TaNbO5(100) surface (Pmn21), 3.8 Å thick
functional: DFT-LDA
electron affinity: 4.31 eV